When RhTe6Br3 (R-3c) is calculated with HSE06, the calculated minimum direct band gap is 1.90 eV.